At the DFT-r2SCAN level, BiPd₅ (Cmmm, No. 65) shows a density of states at the Fermi level with spin-orbit coupling of 0.58 per eV per atom. At the DFT-r2SCAN level, CrHfSi (Pnma, No. 62) shows a density of states at the Fermi level with spin-orbit coupling of 0.53 per eV per atom and a spin-orbit-corrected cohesive energy E_coh of 5.32 eV atom⁻¹. At the DFT-r2SCAN level, AuPdHf (Cmmm, No. 65) shows a density of states at the Fermi level with spin-orbit coupling of 0.24 per eV per atom. At the DFT-r2SCAN level, In₄Pt₃PdBa₂ (P4̄m2, No. 115) shows a density of states at the Fermi level with spin-orbit coupling of 0.56 per eV per atom. According to DFT-r2SCAN, InIr₄La₈ (C2/m, No. 12) has a density of states at the Fermi level with spin-orbit coupling of 0.82 per eV per atom. At the DFT-r2SCAN level, Ga₂In₂Pt₃ (C2/m, No. 12) shows a density of states at the Fermi level with spin-orbit coupling of 0.30 per eV per atom. According to DFT-r2SCAN, WVTa₁₄ (Cmmm, No. 65) has a density of states at the Fermi level with spin-orbit coupling of 1.07 per eV per atom and a spin-orbit-corrected cohesive energy E_coh of 7.35 eV atom⁻¹. At the DFT-r2SCAN level, Be₈Re₃W (P3m1, No. 156) shows a density of states at the Fermi level with spin-orbit coupling of 0.25 per eV per atom. According to DFT-r2SCAN, Pt₆CrV (P4/mmm, No. 123) has a density of states at the Fermi level with spin-orbit coupling of 1.04 per eV per atom and a spin-orbit-corrected cohesive energy E_coh of 5.31 eV atom⁻¹. At the DFT-r2SCAN level, PtMo₅V₆ (Immm, No. 71) shows a density of states at the Fermi level with spin-orbit coupling of 0.49 per eV per atom. At the r2SCAN+rVV10 level, Tl3Mn2VTe6 (C2/m) shows a density of states at the Fermi level with spin-orbit coupling of 0.42 per eV per atom. At the DFT-r2SCAN level, Bi₂Pt₃S₂ (C2/m, No. 12) shows a density of states at the Fermi level with spin-orbit coupling of 0.30 per eV per atom. At the DFT-r2SCAN level, TaNbNiP (P21/m) shows a density of states at the Fermi level with spin-orbit coupling of 0.50 per eV per atom and a spin-orbit-corrected cohesive energy E_coh of 6.22 eV atom⁻¹. According to DFT-r2SCAN, Pb₃Zr₅O (P6₃/mcm, No. 193) has a density of states at the Fermi level with spin-orbit coupling of 0.59 per eV per atom. At the DFT-r2SCAN level, ordered BaAu₂In₀.₅Al₁.₅ (P4̄m2, No. 115) shows a density of states at the Fermi level with spin-orbit coupling of 0.54 per eV per atom. At the DFT-r2SCAN level, Mo₅W₆V (Immm, No. 71) shows a density of states at the Fermi level with spin-orbit coupling of 0.42 per eV per atom. At the DFT-r2SCAN level, LaPtGa4 (Cmcm) shows a density of states at the Fermi level with spin-orbit coupling of 0.28 per eV per atom. According to r2SCAN+rVV10, CdPb₂CaTe₄ (P2/m, No. 10) has a density of states at the Fermi level with spin-orbit coupling of 0.01 per eV per atom. According to DFT-r2SCAN, CeIr2Si2 (I4/mmm) has a density of states at the Fermi level with spin-orbit coupling of 0.57 per eV per atom. At the DFT-r2SCAN level, PtFeLa₂N (P4/mmm, No. 123) shows a density of states at the Fermi level with spin-orbit coupling of 0.50 per eV per atom and a spin-orbit-corrected cohesive energy E_coh of 5.43 eV atom⁻¹. According to DFT-r2SCAN, W₄Ta₅ (I4/mmm, No. 139) has a density of states at the Fermi level with spin-orbit coupling of 0.87 per eV per atom and a spin-orbit-corrected cohesive energy E_coh of 7.60 eV atom⁻¹. At the DFT-r2SCAN level, WUB₄ (Pbam, No. 55) shows a density of states at the Fermi level with spin-orbit coupling of 0.39 per eV per atom. According to DFT-r2SCAN, Ru₃NbTa₆ (P2₁/m, No. 11) has a density of states at the Fermi level with spin-orbit coupling of 0.47 per eV per atom and a spin-orbit-corrected cohesive energy E_coh of 7.30 eV atom⁻¹. According to DFT-r2SCAN, Al₄Au₂La (Pnma, No. 62) has a density of states at the Fermi level with spin-orbit coupling of 0.24 per eV per atom.